DFT results

Rb4Ag2SbAs in Amm2 / hybrid DFT (HSE06) / theoretical E_gap 1.82 eV
S1 Te1 Th1 in Pnma, no. 62 / hybrid DFT (HSE06) / theoretical E_gap 0.71 eV